{"formula": "(100)-oriented Si0.5Ge0.5 with a bare surface (tilted dimers, p(2×2) superstructure)", "case": "C atom (in C8H13Pt; bonded to H and 2 C; C-C 1.37 to 1.42 Å) of reacted Pt(MeCp)Me3 (split into C8H13Pt (on Ge and Si) and CH3 (on Si)), surface concentration Γ = 0.82 nm⁻²", "xc": "r2SCAN ΔSCF on r2SCAN+rVV10 geometries", "remark": "its lab check passed, but had no case like this; one random arrangement of the alloy; other products may be lower; less sure, as electrons probably drifted into a level that the hole pulls down", "C 1s binding energy (referenced to the vacuum level of the adsorbate-free surface, calibrated to one measured line) [eV]": 289.36}
{"formula": "4H-carborundum", "case": "complex of beryllium on the silicon site and scandium on the silicon site, 4H polytype, charge -2, spin 1/2, on the hexagonal site of Si and the quasi-cubic site of Si, about Cs symmetry, nucleus: C with 3 Si at 1.87 to 1.88 Å, 1 Be at 1.92 Å and 1 Sc at 2.79 Å, 3.2 Å from the atom with the most spin", "xc": "DD-PBE0 on HSE06 geometries", "A_iso(¹³C) [MHz]": 5.02, "dipolar part of the ¹³C hyperfine interaction, (A∥ − A_iso)/2 [MHz]": 2.75, "Voronoi atomic spin population ρ [electrons]": 0.026}
{"formula": "gaseous Ru(allyl)I(CO)3", "case": "name: (allyl)tricarbonyliodoruthenium", "xc": "binary-encounter-Bethe (BEB) theory on G0W0 levels//ωB97X-D3(BJ)", "remark": "not checked against measurements", "maximum total electron ionization cross section σ_max [Å²]": 28.2, "electron impact energy at maximum σ_ion [eV]": 74}
{"formula": "gas-phase ligand exchange via proton transfer HfCl4 + HN(CH3)2 → Hf(N(CH3)2)Cl3 + HCl", "xc": "ωB97M-V//ωB97X-D3(BJ)", "remark": "this method missed its lab check on activation energies; the saddle lies below the separated products", "enthalpy of activation at 298 K (singlet pathway, from separated reactants) [kJ/mol]": 54.9}
{"formula": "β-Si3N4(0001) with 6.0 NH2 and 6.0 NH per nm²", "case": "O atom (in Cl2OV; bonded to V) of the adsorbed product of the step N-H* + VOCl3 → N-VOCl2* + HCl, coverage 0.67 per nm²", "xc": "PBEsol ΔSCF on r2SCAN+rVV10 geometries", "remark": "its lab check passed, but had no case like this; the product may have lower forms; less sure, as electrons probably drifted into a level that the hole pulls down", "O 1s binding energy (referenced to the vacuum level of the adsorbate-free surface, calibrated to one measured line) [eV]": 535.03}
{"formula": "amorphous indium-gallium oxide (1:1 In:Ga)", "case": "O atom (bonded to 2 In and 2 Ga; 3.42 Å from the defect) at an O vacancy (charge +2; the missing O was bonded to 3 In and 1 Ga; nearest metals In at 2.0 Å, In at 2.1 Å, Ga at 2.3 Å, In at 2.5 Å and Ga at 3.3 Å)", "xc": "r²SCAN", "remark": "not checked against measurements; a learned potential made the glass; without the cell's charged background, about 0.2 eV higher per unit of positive charge; with the core hole its sign may differ", "ΔEB(O 1s, initial state) with respect to the pristine-film O average [eV]": 0.17, "initial-state oxygen 1s core-electron binding energy minus that of the same atom without the defect [eV]": 0.09}
{"formula": "low-density a-InGaZnO4 (ρ = 5.24 g/cm³)", "case": "O atom (bonded to 1 In, 1 Ga and 1 Zn; 2.89 Å from the defect) at an O vacancy holding two H (charge 0; as two H on metals; the missing O was bonded to 1 In, 1 Ga and 1 Zn; nearest metals Ga at 1.7 Å, Zn at 2.0 Å, In at 2.6 Å, Zn at 3.0 Å and In at 3.6 Å)", "xc": "r²SCAN", "remark": "not checked against measurements; a learned potential made the glass; includes a lasting rearrangement of the glass; with the core hole its sign may differ", "ΔEB(O 1s, initial state) with respect to the pristine-film O average [eV]": -0.13, "initial-state oxygen 1s core-electron binding energy minus that of the same atom without the defect [eV]": -0.04}
{"formula": "gas-phase reaction PtH3F3 + H2 → PtH4F2 + HF", "xc": "ωB97X-D3(BJ)", "remark": "a species has a lower, rearranged form", "first reactant's reacting Pt–F bond length [Å]": 1.92, "first-reactant Mayer bond order for the Pt–F bond that undergoes reaction": 0.74, "Hirshfeld partial charge on the Pt atom of the first reactant [e]": 0.66}
{"formula": "Ti(CH3)Cl3 + Si2Cl6 → Ti(SiCl3)(CH3)Cl2 + SiCl4 (silylation, gas phase)", "xc": "ωB97X-D3(BJ)", "ΔS‡ (298 K, 1 bar, singlet path, vs. separated reactants) [J/(mol K)]": -194.3, "ZPE(TS) − ΣZPE(isolated reactants) for the singlet path [kJ/mol]": 2.9}
{"formula": "reaction Al(C2H5)(Cp)* → Al(Cp)* + C2H5* on Al/Ru-terminated RuAl(110)", "xc": "r2SCAN+rVV10//rev-vdW-DF2", "remark": "this method puts whole depositions too far uphill; an adsorbate's ring lies on the surface, and has nearly left its metal; the slab's lower magnetic state isn't used", "energy of reaction with all species adsorbed separately [eV]": 0.12}
{"formula": "aqueous cleavage of the Si-O bond of Si(OH)F2-OH by F⁻ with NH4⁺", "case": "3 extra explicit H2O, [preassociated etchant] = 1 M, associative mechanism", "xc": "PBE0-D3(BJ)/SMD//B3LYP-D4", "remark": "this method missed its lab check", "complexation free energy at 25 °C (reactant complex minus separated reactants) [kJ/mol]": -6.3, "relative Gibbs energy of TS1 (Si-F formation, 25 °C, separated reactants taken as zero) [kJ/mol]": 21.5, "Gibbs free energy at 25 °C of adduct intermediate Int1 referenced to the infinitely separated reactants [kJ/mol]": -11.2, "second-intermediate free energy referenced to the free reactants (adduct, 25 °C) [kJ/mol]": 38.2, "relative Gibbs energy of TS3 (Si-O scission and H transfer, 25 °C, separated reactants = 0) [kJ/mol]": 39.1, "ΔGPC relative to isolated reactants (T = 25 °C) [kJ/mol]": 8.8}
{"formula": "polar Pca2₁ Hf0.25Zr0.75O2 containing Gd on 6.25% of cation sites together with compensating O-site vacancies on 1.56% of O sites", "case": "zero stress, single Zr23Hf7Gd2O63 SQS, lowest-energy unconstrained switching path found, 32 f.u. reversed", "xc": "r2SCAN+rVV10", "remark": "not checked against measurements", "switching barrier Eb [meV per formula unit]": 33.1}
{"formula": "amorphous phase of Zn2SiO4", "case": "reaction Si-O + H2 → Si-H + H-O of one molecule with one Si-O bond, attack on Si with 4 O ligands, at one bond of length 1.62 Å selected for a low TS, leaving O attached to 1 Si and 2 Zn at 120° and 141° relative to the bond", "xc": "PBE0-D3(BJ) on r2SCAN+rVV10 geometries", "remark": "a learned potential made the glass; reducing the cations instead may be far more favourable; the attacked bond doesn't fully break", "calculated Γ-point band gap of the cell at the transition state [eV]": 3.53, "calculated band gap Eg of the simulation cell (Γ point, product) [eV]": 4.84}
{"formula": "SiH3SiH2 adsorbate on Si-terminated Mo3Si(110) bearing 14.8 F atoms nm⁻²", "case": "1.35 nm² surface supercell", "xc": "RPBE//rev-vdW-DF2", "remark": "the same calculation in rev-vdW-DF2 missed its lab check on clean surfaces; the surface itself rearranges; the layer rearranges into a higher form than its reference, and a lower one may exist; an adsorbate has partly split; the layer has a lower arrangement that the search missed; may include a further rebuilding of the surface", "ΔE_ads relative to the clean surface (positive = weaker adsorption) [eV]": 2.06}
{"formula": "freestanding (101)-oriented rutile GeO2 (P42/mnm) film 6 cation layers thick", "case": "relaxed in-plane lattice parameters, as-cut surface areas, clean surfaces", "xc": "r2SCAN+rVV10", "remark": "not checked against measurements", "average surface M–O_2c bond length [Å]": 1.80, "average Bader charge of 2-fold coordinated surface O [e]": -1.20, "average surface M–O_3c bond length [Å]": 1.96, "average Bader charge of 3-fold coordinated surface O [e]": -1.25}
{"formula": "monoclinic gallium sesquioxide", "case": "complex of magnesium on the gallium site and silicon on the gallium site, charge +1, spin 1/2, on the Ga site with 4 O at a mean 1.84 Å and the Ga site with 6 O at a mean 2.00 Å, about C1 symmetry, nucleus: Mg with 6 O at 2.00 to 2.14 Å, part of the defect, 2.14 Å from the atom with the most spin", "xc": "PBEsol on HSE06 geometries", "remark": "the sign means little, as η is near 1", "²⁵Mg nuclear quadrupole coupling constant [MHz]": 3.12}
{"formula": "SiBCN (amorphous, 8 at% H, model formula Si28B24N54C8H10)", "case": "reaction Si-N + CH3OH → Si-OCH3 + H-N of one molecule with one Si-N bond, averaged over 3 representative bonds", "xc": "PBE0-D3(BJ) on r2SCAN+rVV10 geometries", "remark": "the same calculation in r2SCAN+rVV10 missed its lab check on reaction energies; the glass is a bond-switching model; this glass's gap and easiest reactions may be those of defects; many such bonds gave no path; at some sites the attacked bond doesn't fully break", "ΔE_rxn (vs. free molecule + empty glass, negative = favourable) [eV]": 1.52}
{"formula": "Ag", "sg": "Fm-3m", "case": "Fe on Ag's site", "xc": "PBEsol on r2SCAN geometries", "remark": "not checked against measurements", "solution energy of Fe relative to bulk Fe [eV]": 1.33}
{"formula": "CdTe (cadmium(II) telluride)", "sg": "F-43m", "case": "(110) equi-biaxial tensile straining with free Poisson relaxation perpendicular to the plane", "xc": "HSE06 on r2SCAN geometries", "remark": "not checked against measurements; in r2SCAN an instability sets in before the peak", "estimated ideal biaxial strength σ_max at ε_peak(r2SCAN) [GPa]": 6.20}
{"formula": "SiCl2CH2CHCH2(a) → SiClCH2CHCH2(a) + Cl(a) on CoSi2(110)-Co/Si", "xc": "harmonic transition-state theory on RPBE//rev-vdW-DF2", "decadic logarithm of the forward rate coefficient in s⁻¹ at 200 °C": 11.1, "decadic logarithm of the forward rate coefficient in s⁻¹ at 300 °C": 11.4, "decadic logarithm of the forward rate coefficient in s⁻¹ at 400 °C": 11.6}
{"formula": "reaction (CH3)2NNH2* → N(CH3)2* + NH2* on Ru(0001) precovered with 3.1 Me-amd per nm²", "case": "1.59 nm² cell, Me-amd: N,N'-dimethylacetamidinate", "xc": "harmonic transition-state theory on RPBE//rev-vdW-DF2", "remark": "the barrier may be too high, as the path starts above the reactants' lowest state; may be too fast, as any rise to the separated fragments isn't counted", "log10(reaction probability per collision from the gas) at 300 °C, site blocking by the layer ignored": -32.3}
{"formula": "gas-phase electron-impact process Co(CO)2(NO)·py + e⁻ → Co(CO)2(NO) + py⁺ + 2 e⁻", "case": "py: pyridine", "xc": "PBE0-D3(BJ)//ωB97X-D3(BJ)", "remark": "not checked against measurements", "0 K thermochemical threshold energy [eV]": 10.06}
{"formula": "OH-terminated α-cristobalite SiO2(101) with 4.9 single Si-OH groups per nm²", "case": "band of the O-H stretch of OH bonded to Ru (one mode per cell) at the reacting site after the step O-Ru(C5H5)* + H2O → O-Ru(OH)* + CpH (earlier: RuCp2 binds at O-H and loses Cp as CpH), 1.6 nm² supercell", "xc": "GGA-PBEsol", "remark": "such values missed their lab check in r2SCAN+rVV10; the product may have lower forms", "harmonic vibrational frequency [cm-1]": 3615}
{"formula": "TiN (titanium(III) nitride)", "sg": "Fm-3m", "case": "ordered Ta-for-Ti substitution (1 per 8 Ti sites), neutral Ti7TaN8 cell of symmetry Fm-3m, in tension along [100], other stresses relaxed", "xc": "r²SCAN", "σ_true (tension, ε = 1%) [GPa]": 5.40, "σ_true (tension, ε = 2.5%) [GPa]": 12.6, "σ_true (tension, ε = 5%) [GPa]": 21.9, "σ_true (tension, ε = 7.5%) [GPa]": 28.6, "σ_true (tension, ε = 10%) [GPa]": 32.5, "σ_true (tension, ε = 12.5%) [GPa]": 33.8}
{"formula": "amorphous indium gallium zinc oxide with an atomic ratio of In:Ga:Zn = 1:2:1", "case": "Ga atom (with a share of the trapped electrons; neighbours O at 1.93, 1.94, 1.97 and 2.06 Å; nearest metal In at 2.72 Å; 1.79 Å from the defect) at an O vacancy with one H 3.3 Å away (charge -1; as H on metal; the missing O was bonded to 2 Ga and 1 Zn; the metals nearest to the vacant site are In at 1.5 Å, Ga at 1.8 Å, Zn at 2.1 Å, In at 3.2 Å and Ga at 3.3 Å)", "xc": "r²SCAN", "remark": "a learned potential made the glass; metals trap two of the electrons, and in HSE06 such forms are almost never as stable as charge +1", "increase in s-electron count within the atomic sphere relative to the same atom without the defect": 0.07}
{"formula": "aqueous cleavage of the Si-H bond of Si(OH)3-H by F⁻ with NH4⁺", "case": "3 extra explicit H2O, [preassociated etchant] = 1 M, associative mechanism", "xc": "LC-ωPBE-D3(BJ)/SMD//B3LYP-D4", "remark": "this method missed its lab check", "complexation free energy at 25 °C (reactant complex minus separated reactants) [kJ/mol]": 15.1, "relative Gibbs energy of TS1 (Si-F formation, 25 °C, separated reactants taken as zero) [kJ/mol]": 39.7, "ΔG(separated reactants → intermediate adduct) at 25 °C [kJ/mol]": 32.9, "relative Gibbs energy of TS2 (Si-H cleavage and H transfer, 25 °C, separated reactants = 0) [kJ/mol]": 82.7, "ΔGPC relative to isolated reactants (T = 25 °C) [kJ/mol]": -59.6}
{"formula": "theta-Al2O3", "sg": "C2/m", "case": "Zr migration by the interstitial mechanism, path: the lowest for long-range travel along one line, charge +2", "xc": "r²SCAN", "remark": "a rival form or path lies close; not checked against measurements", "migration volume ΔVm = ∂Em/∂P [Å³]": -2.1, "slope of migration energy vs. tensile biaxial strain in the (001) plane [meV/%]": 203, "strain derivative of the migration barrier for uniaxial stress along [100] (tensile strain positive) [meV/%]": 33}
{"formula": "H-terminated Ge(001)-(2×1) except at the reaction site", "case": "reaction Si2H5* + H* → SiH2* + SiH4(g) (elimination from an adsorbed fragment; the group's SiH3 leaves with the other site's H, and its Si atom bonds to that site) at neighbouring atoms of two dimers in one row (Ge-Si2H5 and Ge-H), surface cell area 2.56 nm²", "xc": "r2SCAN+rVV10", "Si-Ge bond length of the newly formed bond in the product [Å]": 2.45}
{"formula": "amorphous gallium-zinc oxide (1:2 Ga:Zn)", "case": "Zn atom (bonded to 4 O; 3.79 Å from the defect) at interstitial H (charge -1; as a hydroxyl; nearest metals Zn at 2.4 Å, Zn at 2.4 Å, Zn at 2.7 Å, Zn at 2.9 Å and Ga at 3.3 Å)", "xc": "HSE06 on r2SCAN geometries", "remark": "such values missed their lab check; a learned potential made the glass; metals trap two of the electrons, and in HSE06 such forms are almost never as stable as charge +1; includes a lasting rearrangement of the glass", "C_Q(⁶⁷Zn) [MHz]": 34.0}
{"formula": "amorphous indium gallium zinc oxide with an atomic ratio of In:Ga:Zn = 2:3:1", "case": "O atom (bonded to 2 Ga and 1 Zn; 2.48 Å from the defect) at interstitial H (charge -1; as H on metal; nearest metals Ga at 1.7 Å, In at 2.2 Å, Ga at 2.8 Å, Zn at 2.9 Å and In at 3.0 Å)", "xc": "HSE06 on r2SCAN geometries", "remark": "such values missed their lab check; a learned potential made the glass; usually not the lowest form at this charge; includes a lasting rearrangement of the glass", "NQCC C_Q for ¹⁷O [MHz]": 5.30}
{"formula": "a-HfO2 with 6.7 surface OH sites per nm²", "case": "gain peak (mostly the O-H stretch of hydrogen-bonded OH bonded to two Hf; the lower in wavenumber of 2 such) in the infrared difference spectrum (after less before, reacting groups only, field normal to the surface, 20 cm-1 line width) of the step O-H* + MoO2Cl2 → O-MoO2Cl* + HCl, 1.2 nm² supercell", "xc": "r2SCAN+rVV10", "remark": "not checked against measurements; one small patch, and a learned potential made the glass; the product may have lower forms", "IR band strength gained per cell, quoted for a single line with the same peak height [km/mol]": 81}
{"formula": "AlMe2(OiPr) adsorbed on Si(111), with one CH3 on each top Si atom", "case": "molecularly adsorbed at 0.87 per nm²", "xc": "ωB97M-V//r2SCAN+rVV10", "remark": "not checked against measurements; counts from the monomer, though the vapour can be largely dimers", "E_slab+ads − E_slab − E_ads,free [eV]": -0.60}